{"formula": "MgPtCuPb", "sg": "F-43m", "xc": "DFT (PBEsol)", "density of electronic states g(E) within roughly 0.2 eV on either side of the Fermi level [states/eV per atom]": 0.285, "mean Fermi velocity ⟨vF⟩ [10⁵ m/s]": 8.219, "elastic stiffness coefficient c11 [GPa]": 96.74, "elastic stiffness coefficient c12 [GPa]": 101.3, "elastic stiffness coefficient c44 [GPa]": 34.26}
{"formula": "TiIr2Au", "sg": "P4/mmm, no. 123", "xc": "DFT (r2SCAN)", "density of electronic states g(E) within roughly 0.2 eV on either side of the Fermi level [states/eV per atom]": 0.657, "mean Fermi velocity ⟨vF⟩ [10⁵ m/s]": 3.697, "ħω_p (directional average) [eV]": 4.505, "bare in-plane plasma frequency ωp,ab [eV]": 4.674, "Drude plasma energy ħω_p along the c axis [eV]": 4.146, "bulk resistivity × MFP, directional mean [10⁻¹⁶ Ω m²]": 10.74}
{"formula": "Ir2ZnSi", "sg": "P4/mmm", "xc": "DFT (r2SCAN)", "density of electronic states g(E) within roughly 0.2 eV on either side of the Fermi level [states/eV per atom]": 0.318, "ħω_p (directional average) [eV]": 6.015, "bare in-plane plasma frequency ωp,ab [eV]": 5.842, "Drude plasma energy ħω_p along the c axis [eV]": 6.347, "bulk resistivity × MFP, directional mean [10⁻¹⁶ Ω m²]": 11.69, "basal-plane ρλ [10⁻¹⁶ Ω m²]": 14.64}
{"formula": "ordered Cs0.5Na0.5InSi", "sg": "P4mm, no. 99", "xc": "DFT (PBEsol)", "density of electronic states g(E) within roughly 0.2 eV on either side of the Fermi level [states/eV per atom]": 0.168, "polycrystalline shear modulus in the Voigt-Reuss-Hill approximation [GPa]": 8.78, "Young's modulus (Voigt–Reuss–Hill average) [GPa]": 23.05, "elastic stiffness coefficient c11 [GPa]": 48.16, "elastic stiffness coefficient c12 [GPa]": 26.95, "elastic stiffness coefficient c13 [GPa]": 10.49}
{"formula": "SrAg2SnSi", "sg": "I4mm", "case": "on the lattice of SrMg2SnSi", "xc": "DFT (LDA)", "remark": "doubtful", "density of electronic states g(E) within roughly 0.2 eV on either side of the Fermi level [states/eV per atom]": 0.375}
{"formula": "Ni2AuAg", "sg": "Fm-3m, no. 225", "xc": "DFT (PBEsol)", "density of electronic states g(E) within roughly 0.2 eV on either side of the Fermi level [states/eV per atom]": 1.375, "mean Fermi velocity ⟨vF⟩ [10⁵ m/s]": 1.955, "spin polarization near the Fermi level [%]": -48.13, "polycrystalline shear modulus in the Voigt-Reuss-Hill approximation [GPa]": 40.75, "Young's modulus (Voigt–Reuss–Hill average) [GPa]": 113.6, "elastic stiffness coefficient c11 [GPa]": 185.7}
{"formula": "ordered W0.5Mo0.5Si0.5Ge1.5", "sg": "Cm, no. 8", "case": "ε_[100] = +0.5%, uniaxial", "xc": "SCAN", "density of electronic states g(E) within roughly 0.2 eV on either side of the Fermi level [states/eV per atom]": 0.140}
{"formula": "ordered Hf0.5Zr0.5PtGa2", "sg": "Amm2, no. 38", "case": "12 GPa", "xc": "r2SCAN+rVV10", "density of electronic states g(E) within roughly 0.2 eV on either side of the Fermi level [states/eV per atom]": 0.306}
{"formula": "TaRuFeZn", "sg": "F-43m, no. 216", "xc": "LAK", "density of electronic states g(E) within roughly 0.2 eV on either side of the Fermi level [states/eV per atom]": 0.947, "mean Fermi velocity ⟨vF⟩ [10⁵ m/s]": 2.741, "spin polarization near the Fermi level [%]": -36.82, "maximum site-projected spin moment [μB]": 2.575}
{"formula": "ZrCdGa2", "sg": "P4/mmm, no. 123", "case": "1.5 GPa", "xc": "DFT (LDA)", "density of electronic states g(E) within roughly 0.2 eV on either side of the Fermi level [states/eV per atom]": 0.280, "mean Fermi velocity ⟨vF⟩ [10⁵ m/s]": 7.900}
{"formula": "YSi2", "sg": "P6/mmm", "xc": "DFT (LDA)", "density of electronic states g(E) within roughly 0.2 eV on either side of the Fermi level [states/eV per atom]": 0.619, "mean Fermi velocity ⟨vF⟩ [10⁵ m/s]": 6.517}
{"formula": "Zr2PdSb3", "sg": "P-4m2", "case": "+3% biaxial strain in the (001) plane", "xc": "MS-B86bl", "density of electronic states g(E) within roughly 0.2 eV on either side of the Fermi level [states/eV per atom]": 0.552, "elastic strain energy [meV per atom]": 19.05, "average in-plane stress (tensile positive) [GPa]": 4.473}
{"formula": "ordered HgGa0.5Al0.5", "sg": "C2/m, no. 12", "case": "lattice fixed to that of Zn2GaAl", "xc": "PBEsol+D3", "density of electronic states g(E) within roughly 0.2 eV on either side of the Fermi level [states/eV per atom]": 0.300, "mean Fermi velocity ⟨vF⟩ [10⁵ m/s]": 12.73}
{"formula": "CuAuSn", "sg": "I4mm", "xc": "HISS", "density of electronic states g(E) within roughly 0.2 eV on either side of the Fermi level [states/eV per atom]": 0.226}
{"formula": "Ag2PdSn", "sg": "Amm2", "xc": "DFT (PBEsol)", "density of electronic states g(E) within roughly 0.2 eV on either side of the Fermi level [states/eV per atom]": 0.390, "mean Fermi velocity ⟨vF⟩ [10⁵ m/s]": 7.848, "ħω_p (directional average) [eV]": 6.268, "bulk resistivity × MFP, directional mean [10⁻¹⁶ Ω m²]": 10.85}
{"formula": "CaAg", "sg": "Cmcm", "case": "on the lattice of YAg", "xc": "AM05", "density of electronic states g(E) within roughly 0.2 eV on either side of the Fermi level [states/eV per atom]": 0.550, "mean Fermi velocity ⟨vF⟩ [10⁵ m/s]": 5.466}
{"formula": "NiCu3", "sg": "Pm-3m", "xc": "SCAN+rVV10", "density of electronic states g(E) within roughly 0.2 eV on either side of the Fermi level [states/eV per atom]": 0.548, "mean Fermi velocity ⟨vF⟩ [10⁵ m/s]": 4.732}
{"formula": "TiCo7", "sg": "Fm-3m, no. 225", "case": "lattice fixed to that of TiRh7", "xc": "BLYP", "remark": "doubtful", "density of electronic states g(E) within roughly 0.2 eV on either side of the Fermi level [states/eV per atom]": 1.353, "spin polarization near the Fermi level [%]": -80.80, "maximum site-projected spin moment [μB]": 1.967}
{"formula": "CoNiZnSn", "sg": "F-43m", "xc": "MVS", "density of electronic states g(E) within roughly 0.2 eV on either side of the Fermi level [states/eV per atom]": 0.460, "mean Fermi velocity ⟨vF⟩ [10⁵ m/s]": 5.005, "spin polarization near the Fermi level [%]": -30.96, "maximum site-projected spin moment [μB]": 1.032}
{"formula": "Hg4MgS5", "sg": "R-3m", "xc": "TPSS", "remark": "doubtful", "density of electronic states g(E) within roughly 0.2 eV on either side of the Fermi level [states/eV per atom]": 0.367}
{"formula": "Sc2PdCu", "sg": "P4/mmm, no. 123", "case": "lattice fixed to that of Sc2PdAg", "xc": "rMS-RPBEl", "density of electronic states g(E) within roughly 0.2 eV on either side of the Fermi level [states/eV per atom]": 0.781, "mean Fermi velocity ⟨vF⟩ [10⁵ m/s]": 4.783}
{"formula": "Ti2ZnN", "sg": "R-3m, no. 166", "xc": "mBEEF", "density of electronic states g(E) within roughly 0.2 eV on either side of the Fermi level [states/eV per atom]": 0.601, "mean Fermi velocity ⟨vF⟩ [10⁵ m/s]": 3.078}
{"formula": "Ti3Pt4", "sg": "I4/mmm, no. 139", "case": "lattice fixed to that of Ti3Cu4", "xc": "AM05", "density of electronic states g(E) within roughly 0.2 eV on either side of the Fermi level [states/eV per atom]": 0.750}
{"formula": "TaCo2B4", "sg": "Immm, no. 71", "xc": "BEEF-vdW", "density of electronic states g(E) within roughly 0.2 eV on either side of the Fermi level [states/eV per atom]": 0.293}